With HSE06 hybrid DFT, we obtain for the (10$\bar{1}$0) beta-Po surface (12.4 Å slab) a theoretical band gap of 0.00 eV. In experiments on bulk Po (β, simple rhombohedral, R-3m), the band gap is 0 eV (metallic, no gap).
Calculations on Zr$_2$NbSb (P4/mmm) with PBEsol+DMFT yield a theoretical band gap of 0.00 eV.
With DFT (PBEsol), we obtain for LiSc2Ni (P4/mmm) a theoretical band gap of 0.00 eV.
Calculations on the (11-20) surface of ZnGaAsS (R3m) (5.9 Å film) with HSE06 hybrid DFT yield a theoretical band gap of 1.90 eV.
Calculations on the (110) surface of La2Rh2Ga (Cmce) (5.1 Å film) with HSE06 hybrid DFT yield a theoretical band gap of 0.00 eV.
With HSE06+D3(BJ), we obtain for a two-dimensional crystal of TiHfTaSe$_6$ (Cm) (2-layer stack) a theoretical band gap of 0.00 eV.
With HSE06+D3, we obtain for TiSe$_3$ (P2$_1$/m) a theoretical band gap of 0.53 eV.
With r2SCAN+rVV10, we obtain for the (110) surface of WO2 (Fm-3m) (6.9 Å film) a theoretical band gap of 0.00 eV.
Calculations on the (11-20) surface of BaPdGe2 (R-3m) (4.3 Å film) with HSE03+SOC yield a theoretical band gap of 0.00 eV.
Calculations on the (100) Al$_6$AsSb$_5$ surface (C2) (12.9 Å slab) with HSE06 hybrid DFT yield a theoretical band gap of 1.26 eV.
Calculations on Cu$_2$ZnHg$_3$B$_2$Se$_8$ (C2) with DFT (PBEsol) yield a theoretical band gap of 0.00 eV.
Calculations on the (11-20) surface of Cd3Hg2S2Te3 (R3m) (8.8 Å film) with HSE06 hybrid DFT yield a theoretical band gap of 1.82 eV.
With HSE06 hybrid DFT, we obtain for the (11$\bar{2}$0) MoNiCu surface (P$\bar{6}$m2) (8.2 Å slab) a theoretical band gap of 0.00 eV.
Calculations on SrWF$_6$ (C2) with vdW-DF2 yield a theoretical band gap of 0.00 eV.
With HSE03, we obtain for Ba$_2$ThAg$_2$Se$_5$ (C2/m) a theoretical band gap of 1.64 eV.
Calculations on Ag2ZnIn (I4/mmm) with GAM yield a theoretical band gap of 0.00 eV.
Calculations on the (001) Ca$_3$Y surface (P4/nmm) (21.5 Å slab) with HSE06 hybrid DFT yield a theoretical band gap of 0.00 eV.
With rVV10, we obtain for FeCoNi$_5$Pt (Immm) a theoretical band gap of 0.00 eV.
With HSE06 hybrid DFT, we obtain for Ba$_2$AgCu (R3m) a theoretical band gap of 0.00 eV.
With DFT (PBEsol), we obtain for the (101) surface of SrHF (P4/nmm) (13.3 Å film) a theoretical band gap of 2.90 eV.
Calculations on the (110) Fe$_5$Ga surface (C2/m) (10.4 Å slab) with HSE06 hybrid DFT yield a theoretical band gap of 0.00 eV.
Calculations on the (010) surface of MgHgS2 (Cm) (8.2 Å film) with sX-LDA yield a theoretical band gap of 2.44 eV.
Calculations on the (11$\bar{2}$0) La$_2$RhPtP$_2$ surface (P$\bar{6}$m2) (4.1 Å slab) with HSE06 hybrid DFT yield a theoretical band gap of 0.00 eV.
With HSE06 hybrid DFT, we obtain for the (001) Au$_2$Ga$_5$ surface (C2/c) (4.9 Å slab) a theoretical band gap of 0.00 eV.